hybrid DFT (HSE06) gives Br on O's site in monoclinic HfO2 (space group P21/c) (charge 0, spin 1/2, on the O site with 3 Hf at a mean 2.08 Å, about C1 symmetry, nucleus: Hf with 7 O at 2.05 to 2.24 Å, 3.47 Å from the atom with the most spin) (remark: hardly checked against measurements for such a metal; the orbital term is left out, and may be large; the isotropic part lacks core polarization) a ¹⁷⁷Hf isotropic hyperfine parameter a_iso of 8.88 MHz and a ¹⁷⁷Hf dipolar HFC A_dip (A∥ = A_iso + 2A_dip) of -0.34 MHz.

harmonic transition-state theory on r²SCAN+rVV10//rev-vdW-DF2 gives Cp(ads) → cyclo[CCHCHCHCH](ads) + H(ads) on RuAl(110) (Al/Ru termination) (remark: the same calculation in rev-vdW-DF2 missed its lab check on barriers; the slab's lower magnetic state isn't used) a log10 k_fwd (s⁻¹) at 200 °C of 8.8, a log10 k_fwd (s⁻¹) at 300 °C of 9.5, a log10 k_fwd (s⁻¹) at 400 °C of 10.1 and a log₁₀(k_−1/s⁻¹), reverse step, per site with θ = 1 for each reacting adsorbate, T = 300 °C of 7.6.

HSE06-D3//r²SCAN+rVV10 gives O3 adsorbed on fluorinated bixbyite Y2O3(111), with 9.3 F per nm² (coverage 0.52 per nm², intact) (remark: not checked against measurements; its spin isn't that in which it was relaxed; the program warned about an electronic state; the gap nearly closes, so it's sensitive to the cell and method; one of several forms of this termination) a ΔE_ads (negative means binding) of -0.15 eV.

DFT (r2SCAN) predicts that a free-standing 0.82 nm diameter [10-10] nanowire of TaSi2 (space group P6222) (30 atoms per repeat, as Ta10Si20, 300 K, current along the wire) (remark: not checked against measurements) has a Sharvin conductance of 2.63 G₀, a ballistic conductance per unit cross-sectional area of 0.390 ×10¹⁵ S/m², a ballistic G/A as a fraction of the bulk value of 1.10 and a ratio of electrical conductivity to that of the bulk for a common constant relaxation time of 0.925.

r²SCAN+rVV10 gives the band of the symmetric C-H stretch of CH3 bonded to N (2 modes per cell) at the reacting site after the step SiMe2(NMe2)2 → SiMe2(NMe2)* + NMe2* on Al₂O₃(0001) (α phase, bare surface) (1.4 nm² cell) (remark: such values missed their lab check in r2SCAN+rVV10; other bonds also changed, which the equation doesn't show; the product may have lower forms) an intensity-weighted harmonic frequency ΣI_iω_i/ΣI_i of 3003 cm⁻¹, a 0→1 transition wavenumber (Morse oscillator estimate) of 2873 cm⁻¹ and a vibrational wavenumber in the harmonic approximation with hydrogen exchanged for deuterium of 2155 cm⁻¹.

PBEsol on HSE06 geometries gives substitutional hafnium on the aluminum site paired with the nitrogen self-interstitial in 2H-aluminium nitride (charge +1, spin 1/2, about C1 symmetry, nucleus: Al with 4 N at 1.85 to 1.87 Å, 2.75 Å from the atom with the most spin) a ²⁷Al C_Q of 7.94 MHz and a net spin within the atom's Voronoi cell of 0.027 electrons.

PBEsol on r²SCAN geometries gives Ge_i in amorphous Zr₂Al₂O₇ (charge +2, Fermi level at mid-gap, mean over cells' lowest sites) (remark: not checked against measurements; a learned potential made the glass) a heat of solution relative to bulk Ge of 0.74 eV and an incorporation energy relative to an isolated Ge atom of -3.41 eV.

PBEsol on r²SCAN geometries predicts that substitutional tin on the nickel site in dinickel silicide (space group No. 62) (the lowest of the inequivalent sites, rich limits set by the pure elements or spontaneous vacancies, ignoring other compounds) (remark: not checked against measurements) has a defect formation energy of dissolved Sn, Ni-rich chemical potentials, bulk Sn reference of 3.48 eV and a defect formation energy of dissolved Sn, Si-rich chemical potentials, bulk Sn reference of 2.54 eV.